First-principles data

formula & symmetry & method & calculated electronic band gap [eV] \\
\hline
cubic Li₂RuIn & F4̄3m & WC & 0.00 \\